compound & space group & case & theory & result \\
\hline
Ti$_6$PtGa & Pm$\bar{3}$ & - & WC & density of states within about 0.2 eV of the Fermi level 1.309 states/eV per atom \\
Zr$_3$VC$_2$N$_2$ & P$\bar{6}$m2 & - & DFT-LDA & density of states within about 0.2 eV of the Fermi level 0.369 states/eV per atom \\
Li$_4$Co & I4/m & - & AM05 & density of states within about 0.2 eV of the Fermi level 0.678 states/eV per atom; spin polarisation near the Fermi level -45.63 %; largest spin moment on one atom 1.493 μB \\
ZrPdSn & P6$_3$/mmc & - & DFT-LDA & density of states within about 0.2 eV of the Fermi level 0.644 states/eV per atom; energy relative to the F-43m structure 112.4 meV/atom \\
AgCu & Amm2 & - & r2SCAN+SOC & density of states within about 0.2 eV of the Fermi level 0.314 states/eV per atom \\
BaFe$_2$PAs & I4mm & +1.5% [100] uniaxial strain, lateral dimensions fixed & HSE & density of states within about 0.2 eV of the Fermi level 0.291 states/eV per atom \\
IrRhSn$_4$ & P4/mmm & - & HSE & density of states within about 0.2 eV of the Fermi level 0.273 states/eV per atom \\
NbAlCo4 & F-43m & - & GGA-PBEsol & density of states within about 0.2 eV of the Fermi level 1.233 states/eV per atom; shear modulus (Hill average) 101.4 GPa; Young's modulus (Hill average) 266.8 GPa; elastic constant C11 349.9 GPa; elastic constant C12 187.2 GPa; elastic constant C44 117.5 GPa \\